First-principles data

revTPSS predicts that Mn1 O3 Sb1 (R3m, #160) has a density of states within about 0.2 eV of the Fermi level of 0.138 states/eV per atom, a spin polarisation near the Fermi level of 100 % and a largest spin moment on one atom of 3.663 μB.
GFN1-xTB (tight binding) gives 3R-niobium diselenide a density of states within about 0.2 eV of the Fermi level of 1.490 states/eV per atom and a mean Fermi velocity of 1.228 10⁵ m/s.
GGA-PBEsol gives alpha-titanium a density of states within about 0.2 eV of the Fermi level of 1.056 states/eV per atom.
DFT-LDA predicts that the strontium zirconium ruthenium oxide Sr2ZrRuO6 (I4/m, #87) has a density of states within about 0.2 eV of the Fermi level of 0.310 states/eV per atom, a spin polarisation near the Fermi level of -65.93 % and a largest spin moment on one atom of 1.027 μB.
SCAN predicts that C1 Si7 (P3m1, #156) (external pressure of 3 GPa) has a density of states within about 0.2 eV of the Fermi level of 0.084 states/eV per atom.
GGA-PBE predicts that intermetallic Cu5NiSn2 (Pmm2, #25) (uniaxial strain ε = -1.6% along [010]) has a density of states within about 0.2 eV of the Fermi level of 0.344 states/eV per atom, an energy relative to the unstrained cell of 1.784 meV/atom and a uniaxial stress, positive in tension of -2.555 GPa.
MS2 gives trimolybdenum silicide (Fm-3m, #225) a density of states within about 0.2 eV of the Fermi level of 0.671 states/eV per atom and a mean Fermi velocity of 4.716 10⁵ m/s.
RPBE gives rock-salt ZrC (Fm-3m) a density of states within about 0.2 eV of the Fermi level of 0.153 states/eV per atom and a mean Fermi velocity of 5.607 10⁵ m/s.
GGA-PBE gives C1 Si1 Ta1 W1 (R3m, #160) a density of states within about 0.2 eV of the Fermi level of 0.726 states/eV per atom and a mean Fermi velocity of 4.157 10⁵ m/s.
r2SCAN+rVV10 predicts that β-molybdenum digermanide ((001)-plane biaxial strain: -0.5%) has a density of states within about 0.2 eV of the Fermi level of 0.190 states/eV per atom and a mean Fermi velocity of 4.078 10⁵ m/s.
GGA-PBEsol predicts that intermetallic Ti2CuAl (Cmmm, #65) (uniaxial strain ε = +1.2% along [100]) has a density of states within about 0.2 eV of the Fermi level of 1.066 states/eV per atom, a mean Fermi velocity of 2.937 10⁵ m/s, an energy relative to the unstrained cell of 0.388 meV/atom and a uniaxial stress, positive in tension of 0.836 GPa.
DFT-LDA predicts that the lanthanum scandium germanide La3ScGe3 (P-6m2, #187) (external pressure of 4.5 GPa) (remark: doubtful) has a density of states within about 0.2 eV of the Fermi level of 0.549 states/eV per atom.
GGA-PBEsol gives intermetallic AuAg3 (Pmmn, #59) a density of states within about 0.2 eV of the Fermi level of 0.242 states/eV per atom.
LAK predicts that WSiC2 (P63mc) has a density of states within about 0.2 eV of the Fermi level of 0.427 states/eV per atom.
DFT-LDA gives Al1 As2 B3 N2 (P3m1, #156) a density of states within about 0.2 eV of the Fermi level of 0.029 states/eV per atom.
GGA-PBE predicts that Ni3Sn4 (C2/m) (+0.8% biaxial strain in the (010) plane) has a density of states within about 0.2 eV of the Fermi level of 0.460 states/eV per atom, an energy relative to the unstrained cell of 1.042 meV/atom and a mean in-plane stress, positive in tension of 1.066 GPa.
GGA-PBEsol predicts that intermetallic WMn (R-3m, #166) (remark: not the ground state) has a density of states within about 0.2 eV of the Fermi level of 1.255 states/eV per atom, a mean Fermi velocity of 3.758 10⁵ m/s, a spin polarisation near the Fermi level of 10.60 %, a largest spin moment on one atom of 1.179 μB and an energy relative to the Cmmm structure of 251.5 meV/atom.
RPBE gives intermetallic CoNiCuAl (F-43m, #216) (remark: not the ground state) a density of states within about 0.2 eV of the Fermi level of 1.296 states/eV per atom, a mean Fermi velocity of 2.367 10⁵ m/s, a spin polarisation near the Fermi level of -65.12 % and a largest spin moment on one atom of 1.119 μB.
rev-vdW-DF2 predicts that the tantalum tungsten nitride TaWN2 (Pmm2, #25) ((100)-plane biaxial strain: +1.5%) has a density of states within about 0.2 eV of the Fermi level of 0.410 states/eV per atom, a mean Fermi velocity of 4.867 10⁵ m/s, an energy relative to the unstrained cell of 10.71 meV/atom and a mean in-plane stress, positive in tension of 10.43 GPa.
SCAN predicts that La1 O6 Sb1 Ti2 (Cm, #8) (external pressure of 8 GPa) has a density of states within about 0.2 eV of the Fermi level of 0.122 states/eV per atom.
GGA-PBE predicts that FeTaSe4 (Cmmm) (remark: not the ground state) has a density of states within about 0.2 eV of the Fermi level of 0.758 states/eV per atom, a spin polarisation near the Fermi level of -29.69 % and a largest spin moment on one atom of 1.354 μB.
LAK gives Mo1 Re1 S2 Se2 (Cm, #8) ((100)-plane biaxial strain: -0.8%) a density of states within about 0.2 eV of the Fermi level of 0.382 states/eV per atom.
GGA-PBEsol predicts that the lead palladium mercury oxide Pb2PdHgO4 (P4/mmm, #123) (remark: doubtful) has a density of states within about 0.2 eV of the Fermi level of 0.206 states/eV per atom.
r²SCAN gives GdHgTl (P63/mmc) (remark: doubtful) a density of states within about 0.2 eV of the Fermi level of 0.472 states/eV per atom and a spin polarisation near the Fermi level of 4.28 %.
GGA-PBE gives CaRuO2Se (P4/mmm) a density of states within about 0.2 eV of the Fermi level of 0.570 states/eV per atom.
AM05 gives the titanium tungsten oxide TiWO4 (Cmmm, #65) (lattice fixed to that of TiVO4) a density of states within about 0.2 eV of the Fermi level of 0.617 states/eV per atom.
r2SCAN+rVV10 gives Cu (Fm-3m) a density of states within about 0.2 eV of the Fermi level of 0.283 states/eV per atom and a mean Fermi velocity of 11.51 10⁵ m/s.
GGA-PBEsol gives intermetallic IrCo3 (P-6m2, #187) ((0001)-plane biaxial strain: -2%) a density of states within about 0.2 eV of the Fermi level of 1.197 states/eV per atom, a mean Fermi velocity of 2.729 10⁵ m/s, a spin polarisation near the Fermi level of -3.90 %, a largest spin moment on one atom of 1.642 μB, an energy relative to the unstrained cell of 18.45 meV/atom and a mean in-plane stress, positive in tension of -13.21 GPa.
DFT-LDA gives ZrN (P63/mmc) (+1.5% uniaxial strain along [11-20]) a density of states within about 0.2 eV of the Fermi level of 0.254 states/eV per atom, an energy relative to the unstrained cell of 3.425 meV/atom and a uniaxial stress, positive in tension of 6.538 GPa.
r²SCAN gives AgNiSb2 (P-3m1) a density of states within about 0.2 eV of the Fermi level of 0.350 states/eV per atom and a mean Fermi velocity of 7.398 10⁵ m/s.
GGA-PBE predicts that ordered CeAlGe0.5Si0.5 (Imm2, #44) (uniaxial strain ε = -1% along [001]) has a density of states within about 0.2 eV of the Fermi level of 2.238 states/eV per atom, a spin polarisation near the Fermi level of 79.00 %, a largest spin moment on one atom of 0.714 μB, an energy relative to the unstrained cell of 0.918 meV/atom and a uniaxial stress, positive in tension of -1.288 GPa.
vdW-DF-cx predicts that the copper zinc tin oxide CuZnSn2O6 (R3, #146) has a density of states within about 0.2 eV of the Fermi level of 0.409 states/eV per atom, a spin polarisation near the Fermi level of -99.59 % and a largest spin moment on one atom of 0.592 μB.